First-principles data

With r2SCAN meta-GGA, we obtain for orthorhombic Pd<sub>4</sub>Co<sub>2</sub>Si<sub>3</sub> [Amm2, orthorhombic] (without spin polarization) an average DOS within approximately ±0.2 eV of the Fermi level of 0.629 states/eV per atom.

With DFT (PBEsol), we obtain for GeSiO4 [C2/m] (on the lattice of HfSiO4) a computed E<sub>g</sub> (direct) of 0.562 eV.

Calculations on hexagonal ordered Pt<sub>2</sub>Si<sub>0.25</sub>Ge<sub>0.75</sub> [P-6m2, hexagonal] (under 2.5 GPa) with DFT (PBEsol) yield a volume per atom of 15.0 Å3/atom.

With PET-OMAD-S+D3(BJ) (machine-learned potential), we obtain for γ-InSe (under 4.5 GPa) a lowest optical phonon frequency at Γ (imaginary shown as negative) of 49.12 cm-1.

With r2SCAN meta-GGA, we obtain for trigonal Ta<sub>2</sub>CrC<sub>3</sub> [P-3m1, trigonal] a magnetization M of 0.35 μB per atom.

Measurements on AuIn (phase not stated) find a formation enthalpy of -10.8 kcal/mol, or -0.234 eV/atom (298.15 K). Calculations on cubic AuIn [Pm-3m, cubic] with DFT (PBEsol) yield an enthalpy of formation of -0.12 eV atom⁻¹.

Calculations on a 2D form of MoS<sub>2</sub> (biaxially strained in plane by +1.2%) with MACE-MPA-0 (machine-learned potential) (remark: without LO-TO splitting) yield a highest optical phonon frequency at Γ of 437 cm-1.

With optB88-vdW, we obtain for smithsonite (ZnCO<sub>3</sub>) (under 15 GPa) a hole effective mass (harmonic mean over directions) of 1.631 m0.

With DFT (PBEsol), we obtain for trigonal Nb<sub>2</sub>C [P-3m1, trigonal] (under 12 GPa) an average DOS within approximately ±0.2 eV of the Fermi level of 0.490 states/eV per atom and an average band velocity magnitude at E<sub>F</sub> of 3.133 10⁵ m/s.

Calculations on ScInN2 [C2/m] with DFT (PBE) (remark: doubtful) yield a hole effective mass (harmonic mean over directions) of 0.759 m0.

Calculations on trigonal Al<sub>2</sub>CS [P3m1, trigonal] with DFT (PBEsol) (remark: doubtful) yield a volume per atom of 15.4 Å3/atom.

Calculations on trigonal Ga<sub>3</sub>AlN<sub>3</sub>As [P3m1, trigonal] with DFT-LDA yield a ρ of 5.589 g/cm^3, a ⟨d<sub>NN</sub>⟩ of 1.985 angstrom, a lattice constant a of 3.272 angstrom, a c-axis lattice parameter of 11.31 angstrom and an average of the 4 shortest interatomic distances from the As site of 2.364 angstrom.